Simulation summary

| crystal | symmetry | system | theory | remark | result | experiment |
|---|---|---|---|---|---|---|
| MgW2CN2 | R-3m | - | DFT-r2SCAN | - | theoretical band gap 0.00 eV | - |
| FeB-type titanium monosilicide | Pnma | - | DFT-PBEsol | - | density 4.35 g/cm³; energy above competing phases -36 meV/atom; states at Fermi level 0.26 per eV per atom | density 4.24 g/cm³ (yeite, FeB type, single crystal, calculated from EBSD cell and empirical formula) |
| Nb2SiO7 | P-1 | - | r2SCAN+rVV10 | - | density 4.27 g/cm³; energy above competing phases 25 meV/atom; cohesive energy 6.77 eV/atom | - |
| HfNbFe3Ru | R3m | double counting: fixed, bands: r2scan, kelvin: 600 | r2SCAN+DMFT at 600 K with a fixed double counting | - | magnetic ions' share of the states at the poorer edge of the gap by DMFT, taken as 0 if there is no gap or a wide band sets it 0.00 % | - |
| Cs8AuTl3In5Ga3 | R3c | - | r2SCAN+rVV10 | - | volume 40.7 Å³/atom | - |
| LiCu2AsO4 | I-42m | - | r2SCAN+U+rVV10 | - | volume 11.3 Å³/atom | - |
| Mn3FeC | Pm-3m | - | DFT-r2SCAN | - | bulk modulus 129 GPa | - |
| NaCoAs | P4/nmm | - | DFT-r2SCAN | the magnetic order is undecided | largest atomic moment 1.16 μB; magnetisation 0.00 T; size of the spin polarisation at Fermi level 0.00 %; lead of parallel spins over the best other order -1 meV per magnetic atom | - |
| TiV2S7 | P-1 | - | r2SCAN+rVV10 | - | density 3.37 g/cm³; energy above competing phases 28 meV/atom; cohesive energy 4.71 eV/atom; states at Fermi level 0.14 per eV per atom | - |
| In2GeSe2 | P-3m1 | - | r2SCAN+rVV10 | - | formation energy -0.27 eV/atom | - |
| ReOCl4 | I4 | - | DFT-HSE06 | - | theoretical least direct gap 2.01 eV | - |
| rock-salt barium sulfide | Fm-3m | - | DFT-r2SCAN | - | density 4.24 g/cm³; cohesive energy 4.92 eV/atom | density 4.36 g/cm³, cohesive energy 217.6 kcal/mol (experimental atomization energy per formula unit) |
| Li3Ti4Mo16S32 | P-43m | - | a learned potential, on a structure that the potential relaxed and DFT didn't | - | volume by a learned potential, on a structure that it relaxed and DFT didn't 17.69 Å³ per atom; formation energy by a learned potential, on a structure that it relaxed and DFT didn't -0.933 eV per atom; energy above rivals by a learned potential, on a structure that it relaxed and DFT didn't 128 meV per atom | - |
| ScB3S6 | P21/c | - | r2SCAN+rVV10 | - | volume 20.2 Å³/atom | - |
| Tl2CaO4 | Cmcm | - | DFT-r2SCAN | - | electronic permittivity by r2SCAN 6.02 | - |
| CoGaGe2 | P3m1 | - | DFT-r2SCAN | - | volume 15.8 Å³/atom | - |